| formula | symmetry | system | functional | remark | result | expt. |
|---|---|---|---|---|---|---|
| monoclinic Pt2Ni2GeSi3 | Pm, #6 | +1.6% biaxial strain parallel to (100) | PBEsol | - | density of states within about 0.2 eV of the Fermi level 0.361 states/eV per atom; mean in-plane stress, positive in tension 3.305 GPa | - |
| rhombohedral Co3Pd | R-3m, #166 | - | EAM (force field) | - | bulk modulus 177 GPa | - |
| orthorhombic Cs2ZnBr4 | Pnma, #62 | +1.5% strain applied along the [010] axis | r2SCAN | - | longest distance from Zn to its first shell of neighbours 2.413 Å | - |
| rhombohedral CrF3 | R-3c, #167 | - | r2SCAN | - | largest spin moment on one atom 2.863 μB | ordered moment 3 μB (for Cr, 4.2 K) |
| monoclinic MgZn3O4 | Cm, #8 | Cm atomic arrangement with 46% mixed pairs | PBE | - | volume 12.3 Å³/atom | - |
| VNbN | P3m1 | - | PET-OMat-S (machine-learned potential) | - | volume 12.3 Å³/atom | - |
| tetragonal Al2AsSb | P-4m2, #115 | - | mBJ | - | computed smallest direct gap 1.391 eV | - |
| TlGaTi2S6 | Pmm2 | -0.8% biaxial strain in the (001) plane | PBEsol | doubtful | lattice constant b 9.341 Å; lattice constant c 5.214 Å; mean distance to the nearest neighbour 2.325 Å; shortest distance from Ti to its first shell of neighbours 2.123 Å; longest distance from Ti to its first shell of neighbours 2.572 Å | - |
| orthorhombic Pt10GaAlP2 | Pmmm, #47 | - | WC | doubtful: it includes the strain energy of another functional's geometry | energy of formation -0.54 eV/atom | - |
| hexagonal GdCuSn | P63mc, #186 | +1% strain applied along the [1-100] axis | PBE | doubtful | density of states within about 0.2 eV of the Fermi level 0.181 states/eV per atom; spin polarisation near the Fermi level 17.29 % | - |
| trigonal Zn2SSe | P3m1, #156 | +2% biaxial strain parallel to (0001) | PBE | - | volume 22.4 Å³/atom | - |
| monoclinic Sn3GeO4 | Cm, #8 | - | rev-vdW-DF2 | - | hole mass (harmonic mean over directions) 1.232 m_e | - |